formula, symmetry, system, theory, remark, result
TaSn3S2Se6, P3m1, "neutral Ta vacancy, 48-atom cell, from the pure elements", rVV10, -, E_form 2.06 eV
Mn2Ag2AsS6, C2/m, "(110) surface, 10.1 Å film", PBEsol, not the ground state, specific surface energy 0.44 J m-2
AlGa2CuSr, No. 119, "(100) surface plane, 4.2 Å thin film", r2SCAN, -, mean distance to the closest neighbouring atom 2.583 Å; z_max − z_min of the slab's atomic positions 2.468 Å; shortest interatomic distance d_min 2.400 Å
Nb3Ti, No. 225, "(110) surface plane, 9.2 Å thin film", PBEsol, -, density of states within about 0.2 eV of the Fermi energy 1.569 states/eV per atom
fergusonite YNbO4, C2/c, "Cd substituting for Nb, 1 in 4", mBEEF, -, total spin magnetic moment of the cell 3 μB; largest on-site spin moment 0.479 μB
K2N2O5, No. 1, "Se replacing O (site 2 of 5), 1 out of 20", HSE06, -, substitution energy 2.39 eV
chromium diboride, No. 166, "(11-20) surface plane, 4.3 Å thin film", PBEsol, -, mean distance to the closest neighbouring atom 1.814 Å; z_max − z_min of the slab's atomic positions 3.045 Å; shortest interatomic distance d_min 1.638 Å
HgNO3I, No. 62, "isolated sheet, 1 ML", HSE06+D3, -, mean distance to the closest neighbouring atom 1.712 Å; z_max − z_min of the atomic positions 3.794 Å; a 5.359 Å; unit cell dimension b 7.305 Å